Fe2CoNi (Pmmm), biaxially strained by +2% in the (001) plane | EAM (force field) | energy relative to the unstrained cell: 7.658 meV/atom | mean in-plane stress, positive in tension: 5.246 GPa
Bi-IV, biaxially strained by +1% in the (001) plane | PET-OMat-S (machine-learned potential) | energy relative to the unstrained cell: 1.027 meV/atom | mean in-plane stress, positive in tension: 0.484 GPa
RbBr (Pm-3m), +1% biaxial strain in the (001) plane | DFT-LDA | energy relative to the unstrained cell: 0.955 meV/atom | mean in-plane stress, positive in tension: 0.487 GPa
ordered Sc0.75In0.25N (C2/m), biaxially strained by +1% in the (001) plane | SevenNet-0 (machine-learned potential) | energy relative to the unstrained cell: 2.354 meV/atom | mean in-plane stress, positive in tension: 3.159 GPa
ordered CdS0.5Se0.5 (P-4m2), biaxially strained by +1.5% in the (001) plane | vdW-DF-cx | energy relative to the unstrained cell: 1.510 meV/atom | mean in-plane stress, positive in tension: 0.585 GPa
PtNiGeSi (P21/m), -0.75% biaxial strain in the (100) plane | PET-OMAD-S (machine-learned potential) | energy relative to the unstrained cell: 0.964 meV/atom | mean in-plane stress, positive in tension: -1.486 GPa
HfZrNb2O8 (Pmm2), -0.5% biaxial strain in the (001) plane | PW91 | energy relative to the unstrained cell: 0.873 meV/atom | mean in-plane stress, positive in tension: -2.723 GPa
stannite Cu2ZnSnSe4, biaxially strained by +3% in the (001) plane | MACE-MPA-0 (machine-learned potential) | energy relative to the unstrained cell: 7.616 meV/atom | mean in-plane stress, positive in tension: 1.665 GPa
LaNbO4 (I41/a), +0.5% biaxial strain in the (001) plane | PET-MAD-S 1.6+D3(BJ) (machine-learned potential) | energy relative to the unstrained cell: 0.496 meV/atom | mean in-plane stress, positive in tension: 1.155 GPa
Ti2CN (Pmm2), under biaxial strain of +2.4% in the (100) plane, other dimensions fixed | GFN1-xTB (tight binding) | energy relative to the unstrained cell: 17.54 meV/atom | mean in-plane stress, positive in tension: 10.70 GPa
InGa2AlO6 (Cm), biaxially strained by -1% in the (010) plane | MACE-MPA-0 (machine-learned potential) | energy relative to the unstrained cell: 2.032 meV/atom | mean in-plane stress, positive in tension: -2.832 GPa
pyrite PtP2, biaxially strained by +1.5% in the (001) plane | r2SCAN meta-GGA | energy relative to the unstrained cell: 10.06 meV/atom | mean in-plane stress, positive in tension: 6.767 GPa
NbMn2 (P63/mmc), -1% uniaxial strain along [11-20] | MACE-MPA-0 (machine-learned potential) | energy relative to the unstrained cell: 0.676 meV/atom | uniaxial stress, positive in tension: -1.649 GPa
KNbO3 (Amm2), -2% uniaxial strain along [100] | PET-OMAD-S+D3(BJ) (machine-learned potential) | energy relative to the unstrained cell: 5.096 meV/atom | uniaxial stress, positive in tension: -6.174 GPa
KLaNbRuO6 (F-43m), uniaxial strain ε = -1.5% along [111] | DFT (PBEsol) | energy relative to the unstrained cell: 1.433 meV/atom | uniaxial stress, positive in tension: -2.455 GPa
GdVO4 (I41/amd), biaxially strained by +2% in the (110) plane | PET-OMat-S (machine-learned potential) | energy relative to the unstrained cell: 5.640 meV/atom | mean in-plane stress, positive in tension: 3.110 GPa